First-principles data

Crystal & Case & Theory & Remark & Result \\
\hline
bond scission CH3CH2I(a) → CH2CH2I(a) + H(a) on Ru(0001) with an ethylbenzene adlayer of 1.3 molecules/nm² & 1.59 nm² cell, PhEt: ethylbenzene & harmonic transition-state theory on RPBE//rev-vdW-DF2 & may be too fast, as any rise to the separated fragments isn't counted; a reactant or product has no intact minimum; further bonds break past the saddle & log10 of the forward rate constant in s⁻¹ (200 °C) 12.1; log10 of the forward rate constant in s⁻¹ (300 °C) 12.3; log10 of the forward rate constant in s⁻¹ (400 °C) 12.4 \\
reaction Ti(NH2)Cp2* → Ti(NH2)(Cp)* + (Cp)* on N/Ti-terminated TiN(100) & - & harmonic transition-state theory on optB88-vdW//rev-vdW-DF2 & the same calculation in rev-vdW-DF2 missed its lab check on barriers & log10 of the forward rate constant in s⁻¹ (200 °C) 11.7; log10 of the forward rate constant in s⁻¹ (300 °C) 12.0; log10 of the forward rate constant in s⁻¹ (400 °C) 12.2; log10 of the backward rate constant in s⁻¹ (300 °C, per site at unit coverages) 10.4 \\